Simulation summary

compound; symmetry; method; result
PtCu6In; No. 187; MACE-MPA-0 (machine-learned potential); V/N 13.6 Å³ per atom
Rb3VTe4; No. 217; GGA-PBEsol; "softest optical mode frequency at q = 0 (negative if unstable) 37.20 cm⁻¹; birefringence Δn (ne − no) 0.000"
SrLaN; No. 129; optB88-vdW; ΔEf -1.02 eV per atom
Au3Cu2; No. 166; GGA-PBEsol; electronic density of states near the Fermi level (within about 0.2 eV) 0.297 states/eV per atom